DFT-PBEsol predicts that CaPdGa2Ge [I4mm] (remark: without LO-TO splitting) has a top optical phonon of 232 cm-1.

DFT-PBEsol predicts that In3NAsSb [Cm, #8] has a volume of 25.4 Å³/atom.

r²SCAN+D3(BJ) gives C12H12Cl4AuN2 [P-1, #2] (remark: doubtful: a missing or small moment may come from starting with too little spin, or none) an energy of formation of -0.21 eV/atom.

rMS-RPBEl predicts that the hafnium zirconium molybdenum silicide HfZr3Mo2Si4 [Amm2, #38] has a density of states within about 0.2 eV of the Fermi level of 0.345 states/eV per atom.

DFT-r2SCAN predicts that Sr3Ge2O7 [I4/mmm, #139] (+3% uniaxial strain along [110], other dimensions held) has a computed smallest direct gap of 2.487 eV.

DFT-PBEsol gives Y2SeO6 [I-42m] a mean electron mass of 0.73 m_e.

DFT-HSE06 predicts that Pb2TiO4 [I4/mmm] (at 12 GPa) has a change in volume of -6.962 %.

OFR2 gives Cd2AgCu3Si2Se8 [C2, #5] a mean electron mass of 0.08 m_e.